Computed values

- In3Te (space group Imma), (001) surface: RPBE surface energy γ 0.1 J/m2
- (11-21) Ti2Co3Sn surface (space group P-3m1): r2SCAN surface energy γ 2.3 J/m2
- (010) LiGeSbO5 surface (space group Cc): r²SCAN+rVV10 surface energy γ 2.1 J/m2
- (0001) Al2SiTe surface (space group P-3m1): r2SCAN surface energy γ 0.0 J/m2